crystal; case; theory; remark; initial-state Ga 1s core-level shift (CLS) from the mean Ga binding energy in the defect-free film [eV]; change in the atom's initial-state Ga 1s binding energy on introducing the defect [eV]
amorphous oxide of In and Ga in the atomic ratio 1:5; "Ga atom (bonded to 4 O; 3.30 Å from the defect) at an O vacancy (charge +2; the missing O was bonded to 1 In and 2 Ga; nearest metals Ga at 2.1 Å, Ga at 2.3 Å, In at 2.4 Å, Ga at 3.1 Å and Ga at 3.2 Å)"; r²SCAN; "not checked against measurements; a learned potential made the glass; includes a lasting rearrangement of the glass; without the cell's charged background, about 0.2 eV higher per unit of positive charge; with the core hole its sign may differ"; -0.25; 0.19
amorphous In-Ga-Zn oxide (In:Ga:Zn = 1:4:1); "Ga atom (bonded to 5 O; to 4 O without the defect; 2.52 Å from the defect) at interstitial H (charge -1; as a hydroxyl; nearest metals Ga at 2.3 Å, Ga at 2.5 Å, Ga at 2.5 Å, Ga at 2.6 Å and Ga at 2.7 Å)"; r²SCAN; "not checked against measurements; a learned potential made the glass; it may ionize in a larger cell; metals trap two of the electrons, and in HSE06 such forms are almost never as stable as charge +1; without the cell's charged background, about 0.2 eV higher per unit of positive charge; with the core hole its sign may differ"; 0.49; -0.06
amorphous oxide of Ga and Zn in the atomic ratio 5:1; "Ga atom (bonded to 5 O; 3.53 Å from the defect) at an O vacancy holding two H (charge +2; as one H on metal and a hydroxyl; the missing O was bonded to 3 Ga; nearest metals Ga at 1.8 Å, Ga at 2.0 Å, Ga at 2.2 Å, Ga at 3.1 Å and Zn at 3.6 Å)"; r²SCAN; "not checked against measurements; a learned potential made the glass; without the cell's charged background, about 0.2 eV higher per unit of positive charge; with the core hole its sign may differ"; -0.11; 0.12